Simulation summary

- yttrium–tin neutral-atom pair in isolation, μ < 0 if Sn is δ−, lowest-energy electronic solution found: scalar-relativistic r2SCAN dipole moment with the atoms 0.3 Å apart -1.31 D, dipole moment with the atoms 0.35 Å apart -2.51 D, dipole moment with the atoms 0.4 Å apart -0.93 D, dipole moment with the atoms 0.45 Å apart -0.54 D, dipole moment with the atoms 0.5 Å apart -2.91 D, dipole moment with the atoms 0.6 Å apart -4.56 D
- an isolated pair of neutral Na and Br atoms, lowest electronic state found, positive if the Br end is positive: scalar-relativistic r2SCAN dipole moment with the atoms 0.2 Å apart -0.22 D, dipole moment with the atoms 0.25 Å apart -0.53 D, dipole moment with the atoms 0.3 Å apart 0.07 D, dipole moment with the atoms 0.35 Å apart 1.74 D, dipole moment with the atoms 0.4 Å apart 2.13 D, dipole moment with the atoms 0.45 Å apart 2.60 D
- gaseous AlMe(OH), name: hydroxo(methyl)aluminium: ωB97M-V without VV10//ωB97X-D3(BJ) permanent dipole moment (PDM) 1.00 D
- gaseous Cu(CH3CH(CH3)O): ωB97X-D3(BJ) electric dipole magnitude 3.99 D
- an isolated pair of neutral Fe and Rb atoms, lowest electronic state found, positive if the Rb end is positive: scalar-relativistic r2SCAN dipole moment with the atoms 1.2 Å apart -0.76 D, dipole moment with the atoms 1.3 Å apart -0.45 D, dipole moment with the atoms 1.4 Å apart 0.05 D, dipole moment with the atoms 1.5 Å apart 0.71 D, dipole moment with the atoms 1.6 Å apart 1.53 D, dipole moment with the atoms 1.8 Å apart 5.29 D
- gaseous Hf(MeCp), name: (methylcyclopentadienyl)hafnium: ωB97M-V without VV10//ωB97X-D3(BJ) permanent dipole moment (PDM) 1.61 D
- gaseous SnH3(NH2), name: amidotrihydridotin: ωB97M-V without VV10//ωB97X-D3(BJ) permanent dipole moment (PDM) 1.01 D
- gaseous ZnEt, name: ethylzinc: ωB97M-V without VV10//ωB97X-D3(BJ) permanent dipole moment (PDM) 0.44 D
- gaseous Mg(OH)2, name: dihydroxomagnesium: ωB97M-V without VV10//ωB97X-D3(BJ) permanent dipole moment (PDM) 0.18 D
- gaseous SnMe3, name: trimethyltin: ωB97M-V without VV10//ωB97X-D3(BJ) permanent dipole moment (PDM) 0.24 D
- gaseous Y(MeCp)2, name: bis(methylcyclopentadienyl)yttrium: ωB97M-V without VV10//ωB97X-D3(BJ) permanent dipole moment (PDM) 0.35 D
- gaseous Rh(SiH2Cl)(EtCp)Cl: ωB97X-D3(BJ) electric dipole magnitude 5.83 D
- gaseous Ti(C8H14NO2)2(OiPr)2 (C8H14NO2 has SMILES CCN(CC)C(=O)C=C(C)[O-]), from the crystal with space group P21/c, 4 formula units per primitive cell, hypothetical packing copied from the Zr analogue: rev-vdW-DF2 magnitude of the molecular dipole 8.46 D, Ti-O bond length (avg.) 1.974 Å
- gaseous Hf(NMe2)4(CO): PBE0-D3(BJ) dipole moment of the molecule, μ 0.49 D, energy of the highest-lying occupied molecular orbital -5.57 eV, calculated HOMO/LUMO gap, ΔEH-L 4.57 eV, zero-point correction 871.3 kJ mol⁻¹, absolute entropy at 298 K (standard state) 677 J/(mol K), harmonic frequency of the strongest IR band 2961 1/cm
- technetium–thallium neutral-atom pair in isolation, μ < 0 if Tl is δ−, lowest-energy electronic solution found: scalar-relativistic r2SCAN dipole moment with the atoms 0.4 Å apart -3.47 D, dipole moment with the atoms 0.45 Å apart -2.45 D, dipole moment with the atoms 0.5 Å apart -3.98 D, dipole moment with the atoms 0.6 Å apart -6.06 D, dipole moment with the atoms 0.7 Å apart -5.29 D, dipole moment with the atoms 0.8 Å apart -5.05 D
- an isolated pair of neutral Na and Si atoms, lowest electronic state found, positive if the Si end is positive: scalar-relativistic r2SCAN dipole moment with the atoms 1.4 Å apart -2.28 D, dipole moment with the atoms 1.5 Å apart -2.79 D, dipole moment with the atoms 1.6 Å apart -3.39 D, dipole moment with the atoms 1.8 Å apart -4.51 D, dipole moment with the atoms 2 Å apart -5.36 D, dipole moment with the atoms 2.2 Å apart -6.01 D